Computed values

| formula | space group | functional | result |
|---|---|---|---|
| Y8GeP3Te4 | R-3m | r2SCAN+rVV10 | plasma frequency 3.65 eV; root mean square (RMS) electron velocity on the Fermi surface 6.44 ×10⁵ m/s; interconnect figure of merit ρλ 24.4 ×10⁻¹⁶ Ω m²; plasma frequency along the direction where it is lowest 2.60 eV; max. plasma freq. 4.08 eV; ρλ along the most favorable axis 19.8 ×10⁻¹⁶ Ω m² |
| Er5Pd2In4 | Pbam | r²SCAN | plasma frequency 2.94 eV; root mean square (RMS) electron velocity on the Fermi surface 3.69 ×10⁵ m/s; interconnect figure of merit ρλ 23.5 ×10⁻¹⁶ Ω m²; plasma frequency along the direction where it is lowest 1.85 eV; max. plasma freq. 4.13 eV; ρλ along the most favorable axis 13.9 ×10⁻¹⁶ Ω m² |
| Rh2GeAs | P21/m | r²SCAN | plasma frequency 3.57 eV; root mean square (RMS) electron velocity on the Fermi surface 6.72 ×10⁵ m/s; interconnect figure of merit ρλ 26.6 ×10⁻¹⁶ Ω m²; plasma frequency along the direction where it is lowest 2.21 eV; max. plasma freq. 4.85 eV; ρλ along the most favorable axis 14.8 ×10⁻¹⁶ Ω m² |
| Sr2Pt4InBi3 | P-4m2 | r2SCAN+rVV10 | plasma frequency 4.04 eV; root mean square (RMS) electron velocity on the Fermi surface 5.42 ×10⁵ m/s; interconnect figure of merit ρλ 17.4 ×10⁻¹⁶ Ω m²; plasma frequency along the direction where it is lowest 2.33 eV; max. plasma freq. 4.67 eV; ρλ along the most favorable axis 13.3 ×10⁻¹⁶ Ω m² |
| LaY2MgCo | P4/mmm | r²SCAN | plasma frequency 3.48 eV; root mean square (RMS) electron velocity on the Fermi surface 3.21 ×10⁵ m/s; interconnect figure of merit ρλ 14.9 ×10⁻¹⁶ Ω m²; plasma frequency along the direction where it is lowest 3.36 eV; max. plasma freq. 3.71 eV; ρλ along the most favorable axis 13.6 ×10⁻¹⁶ Ω m² |
| BaPtGe2Si | I4mm | r²SCAN | plasma frequency 4.80 eV; root mean square (RMS) electron velocity on the Fermi surface 7.57 ×10⁵ m/s; interconnect figure of merit ρλ 17.0 ×10⁻¹⁶ Ω m²; plasma frequency along the direction where it is lowest 4.32 eV; max. plasma freq. 5.03 eV; ρλ along the most favorable axis 16.0 ×10⁻¹⁶ Ω m² |
| CaY3Pd12 | P4/mmm | r²SCAN | plasma frequency 4.13 eV; root mean square (RMS) electron velocity on the Fermi surface 4.72 ×10⁵ m/s; interconnect figure of merit ρλ 16.5 ×10⁻¹⁶ Ω m²; plasma frequency along the direction where it is lowest 3.91 eV; max. plasma freq. 4.23 eV; ρλ along the most favorable axis 15.0 ×10⁻¹⁶ Ω m² |
| NbPdP | Pnma | r²SCAN | plasma frequency 2.59 eV; root mean square (RMS) electron velocity on the Fermi surface 4.14 ×10⁵ m/s; interconnect figure of merit ρλ 31.3 ×10⁻¹⁶ Ω m²; plasma frequency along the direction where it is lowest 2.42 eV; max. plasma freq. 2.83 eV; ρλ along the most favorable axis 28.2 ×10⁻¹⁶ Ω m² |
| Y2Pd3Au3 | R32 | r²SCAN | plasma frequency 4.27 eV; root mean square (RMS) electron velocity on the Fermi surface 5.20 ×10⁵ m/s; interconnect figure of merit ρλ 15.1 ×10⁻¹⁶ Ω m²; plasma frequency along the direction where it is lowest 4.20 eV; max. plasma freq. 4.31 eV; ρλ along the most favorable axis 14.7 ×10⁻¹⁶ Ω m² |
| V6CrMn2 | C2/m | r²SCAN | plasma frequency 3.90 eV; root mean square (RMS) electron velocity on the Fermi surface 2.84 ×10⁵ m/s; interconnect figure of merit ρλ 10.1 ×10⁻¹⁶ Ω m²; plasma frequency along the direction where it is lowest 2.73 eV; max. plasma freq. 5.20 eV; ρλ along the most favorable axis 5.73 ×10⁻¹⁶ Ω m² |
| La5Ge2Sb2 | Cmce | r2SCAN+rVV10 | plasma frequency 1.62 eV; root mean square (RMS) electron velocity on the Fermi surface 2.02 ×10⁵ m/s; interconnect figure of merit ρλ 40.8 ×10⁻¹⁶ Ω m²; plasma frequency along the direction where it is lowest 1.48 eV; max. plasma freq. 1.80 eV; ρλ along the most favorable axis 33.8 ×10⁻¹⁶ Ω m² |
| ZrNb2Sn | Cmcm | r²SCAN | plasma frequency 4.08 eV; root mean square (RMS) electron velocity on the Fermi surface 4.02 ×10⁵ m/s; interconnect figure of merit ρλ 13.2 ×10⁻¹⁶ Ω m²; plasma frequency along the direction where it is lowest 2.50 eV; max. plasma freq. 4.98 eV; ρλ along the most favorable axis 9.10 ×10⁻¹⁶ Ω m² |
| Y5Zn | C2/m | r²SCAN | plasma frequency 2.02 eV; root mean square (RMS) electron velocity on the Fermi surface 2.12 ×10⁵ m/s; interconnect figure of merit ρλ 27.8 ×10⁻¹⁶ Ω m²; plasma frequency along the direction where it is lowest 1.58 eV; max. plasma freq. 2.57 eV; ρλ along the most favorable axis 18.3 ×10⁻¹⁶ Ω m² |
| BaCu2In | P6_3/mmc | r²SCAN | plasma frequency 4.75 eV; root mean square (RMS) electron velocity on the Fermi surface 6.31 ×10⁵ m/s; interconnect figure of merit ρλ 15.8 ×10⁻¹⁶ Ω m²; plasma frequency along the direction where it is lowest 2.18 eV; max. plasma freq. 5.61 eV; ρλ along the most favorable axis 11.9 ×10⁻¹⁶ Ω m² |
| CrFe2SnC | C2/m | r²SCAN | plasma frequency 2.44 eV; root mean square (RMS) electron velocity on the Fermi surface 2.69 ×10⁵ m/s; interconnect figure of merit ρλ 23.4 ×10⁻¹⁶ Ω m²; plasma frequency along the direction where it is lowest 2.01 eV; max. plasma freq. 2.70 eV; ρλ along the most favorable axis 17.8 ×10⁻¹⁶ Ω m² |
| Sc5ZnIn4 | P4/mmm | r²SCAN | plasma frequency 3.16 eV; root mean square (RMS) electron velocity on the Fermi surface 4.09 ×10⁵ m/s; interconnect figure of merit ρλ 25.2 ×10⁻¹⁶ Ω m²; plasma frequency along the direction where it is lowest 1.22 eV; max. plasma freq. 3.77 eV; ρλ along the most favorable axis 18.0 ×10⁻¹⁶ Ω m² |
| La2Pd2Ag3 | C2/m | r²SCAN | plasma frequency 3.60 eV; root mean square (RMS) electron velocity on the Fermi surface 5.19 ×10⁵ m/s; interconnect figure of merit ρλ 20.6 ×10⁻¹⁶ Ω m²; plasma frequency along the direction where it is lowest 2.75 eV; max. plasma freq. 4.19 eV; ρλ along the most favorable axis 15.9 ×10⁻¹⁶ Ω m² |
| Nb5VRu6 | Immm | r²SCAN | plasma frequency 3.92 eV; root mean square (RMS) electron velocity on the Fermi surface 3.88 ×10⁵ m/s; interconnect figure of merit ρλ 13.9 ×10⁻¹⁶ Ω m²; plasma frequency along the direction where it is lowest 3.33 eV; max. plasma freq. 4.68 eV; ρλ along the most favorable axis 9.97 ×10⁻¹⁶ Ω m² |
| MgPd5Ga2 | I4/mmm | r²SCAN | plasma frequency 2.97 eV; root mean square (RMS) electron velocity on the Fermi surface 5.13 ×10⁵ m/s; interconnect figure of merit ρλ 30.4 ×10⁻¹⁶ Ω m²; plasma frequency along the direction where it is lowest 2.61 eV; max. plasma freq. 3.58 eV; ρλ along the most favorable axis 22.5 ×10⁻¹⁶ Ω m² |
| ZrV4W | F-43m | r²SCAN | plasma frequency 2.94 eV; root mean square (RMS) electron velocity on the Fermi surface 1.75 ×10⁵ m/s; interconnect figure of merit ρλ 11.6 ×10⁻¹⁶ Ω m²; current spin polarisation P -6 % |
| Pt13Zn3 | Amm2 | r²SCAN | plasma frequency 4.25 eV; root mean square (RMS) electron velocity on the Fermi surface 3.31 ×10⁵ m/s; interconnect figure of merit ρλ 10.3 ×10⁻¹⁶ Ω m²; plasma frequency along the direction where it is lowest 4.21 eV; max. plasma freq. 4.30 eV; ρλ along the most favorable axis 9.94 ×10⁻¹⁶ Ω m² |
| Hf2IrGe2 | C2/m | r²SCAN | plasma frequency 3.29 eV; root mean square (RMS) electron velocity on the Fermi surface 4.14 ×10⁵ m/s; interconnect figure of merit ρλ 20.4 ×10⁻¹⁶ Ω m²; plasma frequency along the direction where it is lowest 2.43 eV; max. plasma freq. 3.75 eV; ρλ along the most favorable axis 15.0 ×10⁻¹⁶ Ω m² |
| Ba2ScO4 | I4/mmm | r²SCAN | plasma frequency 1.41 eV; root mean square (RMS) electron velocity on the Fermi surface 1.46 ×10⁵ m/s; interconnect figure of merit ρλ 38.9 ×10⁻¹⁶ Ω m²; plasma frequency along the direction where it is lowest 1.22 eV; max. plasma freq. 1.74 eV; ρλ along the most favorable axis 26.5 ×10⁻¹⁶ Ω m² |
| NbNiSb | Pnma | r²SCAN | plasma frequency 1.60 eV; root mean square (RMS) electron velocity on the Fermi surface 4.07 ×10⁵ m/s; interconnect figure of merit ρλ 80.9 ×10⁻¹⁶ Ω m²; plasma frequency along the direction where it is lowest 1.49 eV; max. plasma freq. 1.66 eV; ρλ along the most favorable axis 76.9 ×10⁻¹⁶ Ω m² |
| Mg4Pt5Sb4 | R3m | r²SCAN | plasma frequency 4.00 eV; root mean square (RMS) electron velocity on the Fermi surface 5.70 ×10⁵ m/s; interconnect figure of merit ρλ 18.4 ×10⁻¹⁶ Ω m²; plasma frequency along the direction where it is lowest 2.98 eV; max. plasma freq. 4.42 eV; ρλ along the most favorable axis 15.2 ×10⁻¹⁶ Ω m² |
| Ti4InC | Cmcm | r²SCAN | plasma frequency 2.04 eV; root mean square (RMS) electron velocity on the Fermi surface 1.96 ×10⁵ m/s; interconnect figure of merit ρλ 24.6 ×10⁻¹⁶ Ω m²; plasma frequency along the direction where it is lowest 1.69 eV; max. plasma freq. 2.46 eV; ρλ along the most favorable axis 17.1 ×10⁻¹⁶ Ω m² |
| ZnAl14Si | Amm2 | r²SCAN | plasma frequency 8.92 eV; root mean square (RMS) electron velocity on the Fermi surface 11.7 ×10⁵ m/s; interconnect figure of merit ρλ 7.75 ×10⁻¹⁶ Ω m²; plasma frequency along the direction where it is lowest 8.64 eV; max. plasma freq. 9.45 eV; ρλ along the most favorable axis 7.42 ×10⁻¹⁶ Ω m² |
| Y2Ru2Al | Immm | r²SCAN | plasma frequency 3.45 eV; root mean square (RMS) electron velocity on the Fermi surface 3.64 ×10⁵ m/s; interconnect figure of merit ρλ 17.3 ×10⁻¹⁶ Ω m²; plasma frequency along the direction where it is lowest 2.83 eV; max. plasma freq. 3.89 eV; ρλ along the most favorable axis 13.6 ×10⁻¹⁶ Ω m² |
| MoGa3 | C2/m | r²SCAN | plasma frequency 0.51 eV; root mean square (RMS) electron velocity on the Fermi surface 2.46 ×10⁵ m/s; interconnect figure of merit ρλ 554 ×10⁻¹⁶ Ω m²; plasma frequency along the direction where it is lowest 0.42 eV; max. plasma freq. 0.62 eV; ρλ along the most favorable axis 437 ×10⁻¹⁶ Ω m² |
| Ag5Al3 | P-1 | r²SCAN | plasma frequency 6.79 eV; root mean square (RMS) electron velocity on the Fermi surface 10.9 ×10⁵ m/s; interconnect figure of merit ρλ 12.2 ×10⁻¹⁶ Ω m²; plasma frequency along the direction where it is lowest 6.21 eV; max. plasma freq. 7.16 eV; ρλ along the most favorable axis 11.0 ×10⁻¹⁶ Ω m² |
| Zr2MnFe | Fm-3m | r²SCAN | plasma frequency 5.29 eV; root mean square (RMS) electron velocity on the Fermi surface 4.22 ×10⁵ m/s; interconnect figure of merit ρλ 8.09 ×10⁻¹⁶ Ω m²; current spin polarisation P 14 % |
| Sr2AgAu3Sb4 | P-4m2 | r2SCAN+rVV10 | plasma frequency 4.14 eV; root mean square (RMS) electron velocity on the Fermi surface 7.58 ×10⁵ m/s; interconnect figure of merit ρλ 23.8 ×10⁻¹⁶ Ω m²; plasma frequency along the direction where it is lowest 2.35 eV; max. plasma freq. 4.78 eV; ρλ along the most favorable axis 18.2 ×10⁻¹⁶ Ω m² |